Q: What does DFT (PBEsol) give for monoclinic Ag2BiAlSe4 (space group C2/m)?
A: The average volume per atom is 21.5 Å³ per atom.